Computed values

optB88-vdW run on Ba2 La1 O6 Ta1 (R3̄), Lu_Ta, substituted fraction x = 1/4 (remark: doubtful: the moment doesn't fit the electron count, so bands are partly filled on this k-mesh) finished: total spin magnetic moment of the cell = 1.029 μB, highest spin moment of any atom = 0.157 μB
GGA-PBEsol run on Ag2 Ge1 Pb1 S4 (Ama2), Br_S (site 3 of 3), dopant: Br, 12.5% finished: total spin magnetic moment of the cell = 1 μB, highest spin moment of any atom = 0.188 μB
GAM run on Bi2 Mn1 O6 Zn1 (R3), v_O× (3-fold site), cell size N_atoms = 30 (remark: doubtful: the moment doesn't fit the electron count, so bands are partly filled on this k-mesh) finished: total spin magnetic moment of the cell = 9.604 μB, highest spin moment of any atom = 3.580 μB
r2SCAN meta-GGA run on wurtzite CdS (P63mc), Zr substituting for Cd, 1 in 18 (remark: doubtful: the moment doesn't fit the electron count, so bands are partly filled on this k-mesh) finished: total spin magnetic moment of the cell = 1.75 μB, highest spin moment of any atom = 0.899 μB
N12 run on Rb4Cl3Br (I4/mmm), Ba substituting for Rb (next to 2 Br and 4 Cl), 1 in 16 (remark: doubtful) finished: total spin magnetic moment of the cell = 0.000 μB, highest spin moment of any atom = 0.000 μB
vdW-DF-cx run on 4H-zinc sulfide (P6₃mc), vanadium dopant on a Zn site (site 2 of 2), substituted fraction x = 1/16 finished: total spin magnetic moment of the cell = 3 μB, highest spin moment of any atom = 2.549 μB
r2SCAN meta-GGA run on As2 In3 Sb1 (P6₃mc), v_Sb×, cell size N_atoms = 36 (remark: doubtful: the moment doesn't fit the electron count, so bands are partly filled on this k-mesh) finished: total spin magnetic moment of the cell = 0.753 μB, highest spin moment of any atom = 0.074 μB
r2SCAN meta-GGA run on double perovskite Sr₂CoNbO₆ (Fm3̄m), Cl_O, substituted fraction x = 1/24 finished: total spin magnetic moment of the cell = 15 μB, highest spin moment of any atom = 2.961 μB
mTASK run on As1 Ca1 Co1 F1 O4 (C2/c), v_Ca×, cell size N_atoms = 32 finished: total spin magnetic moment of the cell = 14 μB, highest spin moment of any atom = 3.086 μB
r2SCAN meta-GGA run on cubic cesium sodium iron chloride, Csᵢ×, cell size N_atoms = 30 finished: total spin magnetic moment of the cell = 14 μB, highest spin moment of any atom = 4.039 μB
r2SCAN meta-GGA run on O6 Sn1 Sr4 (R3̄c), v_Sr× (6-fold site), cell size N_atoms = 44 finished: total spin magnetic moment of the cell = 2 μB, highest spin moment of any atom = 0.142 μB
r2SCAN+D4 run on ordered In₀.₈Ga₀.₂N (I4̄), C_N (next to 4 In), substituted fraction x = 1/15 (remark: doubtful: the moment doesn't fit the electron count, so bands are partly filled on this k-mesh) finished: total spin magnetic moment of the cell = 0.784 μB, highest spin moment of any atom = 0.268 μB
DFT-LDA run on Ag6SiSO8 (I41/amd), Nb substituting for Ag (5-fold site), 1 in 12 (remark: doubtful) finished: total spin magnetic moment of the cell = 0.376 μB, highest spin moment of any atom = 0.326 μB
GGA-PBEsol run on BaTa6O16 (Amm2), P substituting for O (site 4 of 10), 1 in 32 finished: total spin magnetic moment of the cell = 1 μB, highest spin moment of any atom = 0.438 μB
r2SCAN+rVV10 run on Nb1 O8 Ta1 Y2 (P1), N_O (site 3 of 8), substituted fraction x = 1/24 finished: total spin magnetic moment of the cell = 1 μB, highest spin moment of any atom = 0.646 μB
r2SCAN+rVV10 run on Ni2SiO4 (Fd-3m), S substituting for O, 1 in 16 finished: total spin magnetic moment of the cell = 16 μB, highest spin moment of any atom = 1.697 μB
r2SCAN+rVV10 run on Sc3GaAl2N6 (Pm), neutral Sc vacancy (site 1 of 3), 24-atom cell (remark: doubtful: the moment doesn't fit the electron count, so bands are partly filled on this k-mesh) finished: total spin magnetic moment of the cell = 2.608 μB, highest spin moment of any atom = 0.576 μB
r2SCAN meta-GGA run on Be2 La2 O5 (C2/c), Hᵢ×, cell size N_atoms = 36 finished: total spin magnetic moment of the cell = 1 μB, highest spin moment of any atom = 0.162 μB
LAK run on chalcopyrite magnesium silicon arsenide, vanadium dopant on a Mg site, substituted fraction x = 1/10 finished: total spin magnetic moment of the cell = 3 μB, highest spin moment of any atom = 2.498 μB
r2SCAN meta-GGA run on orthorhombic CaVO3 (Pnma), Sc substituting for Ca, 1 in 8 (remark: doubtful: the cells may be in different spin or electronic states, so their differences needn't come from the stated change) finished: total spin magnetic moment of the cell = 9 μB
TASK run on geikielite (magnesium titanate), Ag_Ti, substituted fraction x = 1/8 finished: total spin magnetic moment of the cell = 1 μB, highest spin moment of any atom = 0.338 μB
r2SCAN meta-GGA run on cotunnite-type calcium fluoride, W_Ca, substituted fraction x = 1/8 finished: total spin magnetic moment of the cell = 4.001 μB, highest spin moment of any atom = 2.969 μB
r2SCAN+D4 run on Hg2ZnSTe2 (I-4m2), Sb substituting for S, 1 in 5 (remark: doubtful) finished: total spin magnetic moment of the cell = 0.250 μB, highest spin moment of any atom = 0.047 μB
GGA-PBEsol run on B1 F5 Zn1 (C2/c), Au_Zn, substituted fraction x = 1/4 finished: total spin magnetic moment of the cell = 1 μB, highest spin moment of any atom = 0.535 μB